Simulation summary

Sn on top of Si(110)
functional: r²SCAN with HSE06 band edges
electron Schottky barrier: 0.641 eV
hole Schottky barrier: 0.478 eV
experimental value: Sn on Si: Schottky barrier for electrons 0.58 eV (100 to 200 K, n-type, polycrystalline contact, (111) and (100) faces, C-V)

C49 ZrSi2(001) contact on orthorhombic SnS(100)
functional: r²SCAN+rVV10 with HSE06 band edges
remark: this method failed a lab check: a barrier's change between two metals on one substrate
electron Schottky barrier: 0.607 eV
hole Schottky barrier: 0.622 eV